First-principles data

compound  space group  system  functional  remark  calculated Eg [eV]  observed
TaCo4Ge6  I-42m  -  HSE06  -  0.00  -
IrPd2Ge4  P-1  +2% uniaxial strain along [001]  mBEEF  -  0.00  -
AlIn3Se4  Cm  P1 ordered phase, 0% dissimilar pairs  r2SCAN-L  doubtful: a label or description may not fit the structure that was computed  1.04  -
Sn5S2SeTe2  I4mm  -  evGW0@r2SCAN  -  0.28  -
NiCu4Al2  R-3m  uniaxial strain ε = +0.8% along [11-20]  r²SCAN  -  0.00  -
As2S2Se  Pnnm  -  PBE0-1/3  -  1.42  As2S2Se (amorphous): optical gap 2.1 eV
Mn13Co2  C2/m  external pressure of 5 GPa  PBEsol  doubtful  0.00  -
Ti2Pd3Au4  C2/m  -  r²SCAN  -  0.00  -
Y2ZrIr3  P4/mmm  biaxial ε∥ = -1%, (001) plane  LAK  -  0.00  -
V3MoC4  P4/mmm  in the V3CrC4 lattice  HSE06  -  0.00  -
NaLiV2Se3S  C2/m  +3% biaxial (001) strain at constant perpendicular cell length  GW (G₀W₀@HSE06)  -  0.80  -
AuC6F5  Cmcm  -  vdW-DF2  -  1.97  -
ZrTi2MoZn2  Cmmm  +3% uniaxial strain along [001], other dimensions held  HSE12s  -  0.00  -
NaCaLuH6  P-6  biaxial ε∥ = +1.6%, (11-20) plane  r2SCAN+rVV10  -  3.50  -
PbZnSeTe  Cc  -  r²SCAN  doubtful: this method may have relaxed the cell to another structure than the given one  1.43  -
Ni2Cu3  Immm  -  HISS  doubtful: the cell isn't fully relaxed  0.00  -
Sr2AgMg  P21/m  -  HSE06  -  0.00  -
Ti4NbCo5  P4/mmm  -  r²SCAN  -  0.00  -
Sb4SSeTe4  -  two-dimensional (2D) nanosheet, +2% uniaxial strain along the shortest lattice vector, other dimensions fixed  HSE06@PBE  -  1.10  -
Cr5Al  C2/m  -  rev-vdW-DF2  -  0.00  -
BaZnSi  P6_3/mmc  biaxial ε∥ = -1.2%, (10-10) plane  AM05  -  0.00  -
SrPS4  P-1  -  GW (G₀W₀@r2SCAN)  -  3.62  -
Mo2S3  P2_1/m  biaxial ε∥ = +2.25%, (001) plane  AM05  -  0.00  -
B5Al3PSb7  Pmm2  -0.8% uniaxial strain along [100]  HSE06  doubtful  0.21  -
ZrMoWO8  Cm  +1.5% uniaxial strain along [010]  HSE06  -  4.20  -
Sc4PdPt2Ga  R-3m  -  PBEsol+DMFT  -  0.00  -
TaVS2Se2  R3m  -  r2SCAN+D3(BJ)  -  0.00  -
La6GePb2  Amm2  -  r²SCAN  -  0.00  -
Cu5S4Te  I-4  -  WC  -  0.00  -
C17H22B10  P-1  external pressure of 0.5 GPa  LDA  -  1.95  -
InAl3P2SbAs  Cm  +2% biaxial strain in the (100) plane  HSE06  -  1.44  -
Ga8P4As3Sb  P3m1  uniaxial strain ε = +2% along [11-20]  HSE06  -  0.19  -